First-principles data

- amorphous InGaZnO4, metal with a share of the trapped electrons at an O vacancy holding one H (charge -1; with two electrons trapped on metals): LAK on r2SCAN geometries (remark: such values missed their lab check, which had only other elements; a learned potential made the glass; some sites may ionize in a larger cell; some sites aren't minima in HSE06; some sites include a lasting rearrangement of the glass; most sites are probably less stable than at charge +1) mean magnitude of the ¹¹⁵In quadrupolar coupling constant C_Q over 36 sites where that atom is In 294 MHz, smallest absolute ¹¹⁵In quadrupole coupling constant C_Q among 36 sites where the atom is In 82 MHz, max. absolute ¹¹⁵In QCC (C_Q, 36 In sites) 526 MHz, variability (1 SD) in the magnitude of the ¹¹⁵In QCC (C_Q) across 36 In-occupied sites 101 MHz, ¹¹⁵In C_Q magnitude (mean of the 11 sites with 3 O neighbors) 348 MHz, ¹¹⁵In C_Q magnitude (mean of the 16 sites with 4 O neighbors) 268 MHz
- pristine (100) face of TiN, ordered monolayer of the thiol C11H24OS (R-SH → RS* + ½ H2, R = 11-hydroxyundecyl), packing density 4.48 molecules/nm², 2 per supercell: rev-vdW-DF2 tail gauche bond count 0 per cell, number of adsorbate–surface bonds averaged over the molecules 2 per molecule, mean bonding distance between sulfur in the molecule and titanium in the surface 2.62 Å
- wurtzite Al0.75Sc0.25N with Ga on 8.33% of the cation sites, (0001) film at +1% biaxial strain, one quasi-random Al32Sc12Ga4N48 cell, single domain: r2SCAN (remark: not checked against measurements) e33 2.34 C/m², e31 -0.63 C/m², e15 -0.19 C/m², piezoelectric stress constant e31,f of a clamped thin film -1.86 C/m²
- the reaction Al(CH2CHCH2)(CH3)* → Al(CH2CHCH2)* + CH3* on Al/Rh-terminated RhAl(110): harmonic transition-state theory on optB88-vdW//rev-vdW-DF2 (remark: the same calculation in rev-vdW-DF2 missed its lab check on barriers) log10 of the rate constant of the forward reaction in s⁻¹ at 200 °C 4.8, log10 of the rate constant of the forward reaction in s⁻¹ at 300 °C 6.4, log10 of the rate constant of the forward reaction in s⁻¹ at 400 °C 7.5, log10 of the reverse rate constant in s⁻¹ at 300 °C, per site at unit coverages 9.5